r²SCAN gives tetragonal RbNbWO$_{6}$ [P4$_{1}$] a share of the positive part of the expansion at 300 K that modes with a negative Grüneisen parameter cancel, by r2SCAN of 69 %, a lowest thermal expansion in any direction at 300 K by r2SCAN of -22.4 10⁻⁶/K, a highest thermal expansion in any direction at 300 K by r2SCAN of 13.8 10⁻⁶/K and a thermal expansion along the least expanding axis at 300 K by r2SCAN of -22.4 10⁻⁶/K. anisotropic Eliashberg theory in r2SCAN gives Zr3TcOs2 [P-3m1] a superconducting temperature by anisotropic Eliashberg theory in r2SCAN of 0.0 K. an independent-particle absorption spectrum (r2SCAN, shifted to HSE06's gap) gives orthorhombic KNbS$_{3}$ [Cmc2$_{1}$] (gap: HSE06, wavelength: 589, thickness: 500) a calculated height of the onset of absorption above the band gap of 0.30 eV, a spread of the onset of absorption between polarisations of 1.20 eV, an absorption coefficient at 589 nm of 13.68 per μm and a limiting solar efficiency of a film 500 nm thick of 24.0 %. HSE06 gives TlMnF3 [Pm-3m] a calculated band gap of 4.36 eV. r²SCAN gives CdO [Fm-3m] a magnetic moment of 0.00 μB per atom. the Bethe-Salpeter equation (on r2SCAN's bands) predicts that monoclinic Al(NH$_{3}$)$_{2}$Br$_{3}$ [C2/m] has a total oscillator strength of the first bright exciton of 0.85 per nm³, a height of the lowest singlet exciton above the lowest triplet of 363.1 meV, a best-polarised oscillator strength of the first bright exciton of 2.5 per nm³, a binding energy of the lowest singlet exciton by the Bethe-Salpeter equation of 1.198 eV and a height of the first bright exciton above the lowest singlet of 0.000 meV. r²SCAN predicts that trigonal OsBeGe [P3$_{2}$12] has a volume of 12.2 Å³ per atom. r²SCAN predicts that monoclinic ordered In$_{0.5}$Ga$_{2.5}$BO$_{6}$ [P2$_{1}$/m] has a holes' distance to the next band at their edge of 0.03 eV, an electrons' least distance to the next band, among the states near their edge of 1.95 eV, a holes' least distance to the next band, among the states near their edge of 0.02 eV, a distance from the electrons' edge to the other spin's of 0.00 eV and a distance from the holes' edge to the other spin's of 0.00 eV.